Simulation summary

Crystal  Symmetry  Case  Theory  Result
Ga2TiIr3O12  Cmmm, no. 65  -  r²SCAN  maximum local moment m_max 0.61 μB; μ_0M 0.00 T; spin polarization ratio at the Fermi energy (absolute value) 0.00 %
Ca2MgSnTe4  R-3m, no. 166  -  r2SCAN+rVV10  density 4.98 g/cc; E_hull (compound itself excluded from the hull) 47 meV/atom; energy of cohesion 3.71 eV atom⁻¹
OsSbP  P21/c, no. 14  (100) facet  r²SCAN  surface formation energy 1.28 J/m²
SrMgCdP2  P21/m, no. 11  -  r²SCAN  volume per atom 23.5 A^3/atom